First-principles data

We ran rev-vdW-DF2//r²SCAN+rVV10 on the reaction C2H3O2* + H* → CH4 + CO2* at a full inhibitor layer of acetic acid (bound by AcOH + NH2* → C2H3O2* + NH3; 4.3 per nm²) on amorphous Si3N4 with 4.3 NH2 and 4.3 NH per nm² (1.16 nm² cell) (remark: r2SCAN+rVV10 missed its lab check on layers' densities and losses; its edge-sharing tetrahedra may be unusually reactive; one patch of a glass that a learned potential made; the slab has a lower form) and found that its energy barrier is 3.59 eV, its energy change of reaction, with the products still adsorbed is 0.24 eV, its energy change of reaction, with the gaseous product released from the surface is 0.34 eV and its by-product desorption energy is 0.10 eV.

We ran scalar-relativistic PBE0 on a pair of neutral Br and Ag atoms in vacuum (lowest electronic state found, spin-unrestricted) (remark: unlike r2SCAN's) and found that its net number of unpaired electrons at 0.4 Å is 2.

We ran HSE06 on r²SCAN+rVV10 geometries on an antipolar Pbca ZrO2 (100) slab in vacuum (6 cation layers) (indexed on a 10.1 × 5.3 × 5.1 Å cell, with 2 HF taken up on each face per 27 Å² cell) (remark: not checked against measurements; sensitive to the arrangement of H) and found that its absolute value of the vacuum-level discontinuity across the film is 0.00 eV and its change in ionization potential relative to the bare film (from the bulk VBM, averaged over both surfaces) is 0.36 eV.

We ran r²SCAN-D4//ωB97X-D3(BJ) on the gas-phase dissociative electron attachment e⁻ + SiH2Ph → SiH2⁻ + Ph (remark: not checked against measurements) and found that its 0 K thermochemical limit for the reaction is 2.03 eV.

We ran ωB97X-D3(BJ) on gaseous InMe2(CH2Ph)⁺ (doublet, cation of: (benzyl)dimethylindium) and found that its energy of zero-point vibrations is 5.163 eV.

When an O atom (bonded to 1 In and 2 Ga; 3.20 Å from the defect) at interstitial H (charge +1; as a hydroxyl; nearest metals Zn at 2.2 Å, Ga at 2.4 Å, In at 2.7 Å, Ga at 2.8 Å and In at 2.9 Å) in amorphous InGaZnO4 (a-InGaZnO4) is calculated with LAK on r²SCAN geometries (remark: such values missed their lab check; a learned potential made the glass), the ¹⁷O quadrupole coupling C_Q (eQV_zz/h) is 4.92 MHz.

When the H adatom defect in free-standing monolayer SnO is calculated with hybrid DFT (HSE06) (remark: such values missed their lab check), the (+1/-1) level relative to the valence band maximum is 2.15 eV, the (+1/-1) level's depth below the conduction band minimum is 1.84 eV and the defect level ε(+1/-1) with respect to the vacuum level is -3.95 eV.

When the reaction Ir(CH2CHCHCH2)Cp(g) + 9 NH3(g) → Ir(s) + 9 HCN(g) + 29/2 H2(g) is calculated with ωB97M-V with measured sublimation enthalpies (remark: this method missed its lab check), the reaction enthalpy at 298 K is 15.00 eV.

When a Co atom (bonded to 7 C, and to 4 Mo of the surface) of intact adsorbed CoCp2 on bare Mo(110) surface (coverage 0.89 per nm²) is calculated with r²SCAN on r²SCAN+rVV10 geometries (remark: partly dissociated, with a bond stretched by over 18%), the initial-state Bader charge of Co (no core hole) is 0.19 e, the Bader charge on Co in the core-hole state, including the charge of the hole is 0.14 e and the adsorbate Bader electron gain in the core-hole state (overstates charge transfer) is 0.92.

When the reaction O-H* + SiMe3Cl → O-SiMe3* + HCl (SiMe3Cl = chlorotrimethylsilane) on a-SiO2 (4.1 OH/nm²) (1.45 nm² cell) is calculated with HSE06-D3(BJ)//r²SCAN+rVV10 (remark: not checked against measurements; one patch of a glass that a learned potential made; the slab has a lower form), the reaction energy before product desorption, relative to the separated reactants is -0.66 eV, the overall energy change of reaction from isolated reactants to isolated products is -0.32 eV and the by-product desorption energy is 0.34 eV.

We ran ωB97M-V//ωB97X-D3(BJ) on the gas-phase dissociative electron attachment e⁻ + GeH3(NEtMe) → GeH3 + NEtMe⁻ (remark: not checked against measurements) and found that its 0 K thermochemical limit for the reaction is 2.37 eV.

When substitutional O on the As site at the As-core 90° Shockley partial in AsGa (#216) (Burgers vector 1/6⟨112⟩, line along ⟨110⟩, glide plane (111), core structure: glide set, with the double-period reconstruction, one defect per 16.0 Å of line) is calculated with HSE06 on r²SCAN geometries (remark: the same calculation in r2SCAN missed its lab check in Si; includes the potential of a charged line, which depends on the cell), the segregation energy to the dislocation with EF at VBM + 0.25 eV, sign chosen so that positive means attraction is 1.16 eV and the segregation energy to the dislocation with EF at VBM + 1.11 eV, sign chosen so that positive means attraction is 2.92 eV.

When the reaction Si-Si + HF → Si-F + H-Si of one molecule with one Si-Si bond in hydrogenated amorphous Si network (H12Si108) in which 10% of the atoms are H (at one 2.37 Å bond picked as typical, with the attacked Si bonded to 4 Si, and the leaving Si to 4 Si at angles of 90°, 96° and 116° to the bond, in the product) is calculated with r²SCAN+rVV10 (remark: a learned potential made the glass), the partial charge of the attacked silicon from Bader analysis is 0.62 e, the net Bader charge on the departing Si is 0.70 e, the QTAIM charge of the molecule's F atom is -0.91 e and the Bader charge on the transferred H atom is -0.66 e.

We ran hybrid DFT (HSE06) on interstitial As in Pb2ZrTiO6 (R3m) and found that its shortest As–O bond length, q = +5 is 1.78 Å, its shortest As–O bond length, q = +3 is 1.77 Å, its shortest As–O bond length, q = +2 is 1.81 Å and its shortest As–O bond length, q = +1 is 1.85 Å.

We ran r²SCAN+rVV10 on monoclinic (P21/c) ZrO2 with Zn on 3.12% of the cation sites and compensating vacancies on 1.56% of the O sites (clamped to the polar phase's (111) plane at +2% biaxial strain, in its own lowest orientation, one quasi-random Zr31ZnO63 cell) and found that its cell volume divided by the number of cation sites is 33.96 Å3 and its mean biaxial stress (tension positive) is -1.3 GPa.

We ran DFT (r2SCAN) on a N_{O}-v_{O} pair in cubic O3Y2 (in its lowest form at each charge) (remark: the supercell may bias an open shell's anisotropy; not checked against measurements) and found that its P_min (q = 0), lowest principal value of the elastic dipole tensor Pij (P > 0 for expansion) is 1.5 eV, its median of the three elastic dipole tensor eigenvalues for the defect with charge 0 (positive when the crystal tends to expand) is 2.8 eV and its elastic dipole tensor, max. principal value (q = 0, > 0 for expansion) is 5.9 eV.